We ran PBEsol ΔSCF on r2SCAN+rVV10 geometries on a surface W atom (bonded to 10 W, and to N and C of the adsorbate; 0.1 Å above the adsorbate-free surface's top heavy atom) beside reacted Hf(NMe2)4 (split into C8H23HfN4 (on W) and H (on W)) on bare W(110) (coverage 0.88 per nm²) (remark: its lab check passed, but had no case like this; other products may be lower) and found that its binding energy Eb of the tungsten 4f7/2 level with respect to the Fermi energy after calibration to one experimental line is 31.41 eV and its W 4f7/2 BE shift from the substrate signal is 0.02 eV.